Simulation summary

Crystal  Case  Functional  Integrated spin density summed over all C sites [electrons]  Integrated spin density summed over all N sites [electrons]  Integrated spin density summed over all Si sites [electrons]
4H-silicon carbide  N_i, 4H polytype, charge 0, spin 1/2, about Cs symmetry  r2SCAN on HSE06 geometries  0.82  0.07  0.11